When CH₃CH₂OH(ads) → CH₂CH₂OH(ads) + H(ads) on Ru(0001) at a Cl precoverage of 5.9 nm⁻² (periodic surface cell of 1.02 square nanometres) is calculated with rev-vdW-DF2 (remark: this method missed its lab check on clean surfaces' barriers; the barrier may be too high, as the path starts above the reactants' lowest state; any barrier to entering the layer is left out), the apparent activation energy relative to the gas-phase reactant is -0.17 eV.